PbGeTi2O6 (I4mm); GW (G0W0@PBE); calculated bandgap: 2.80 eV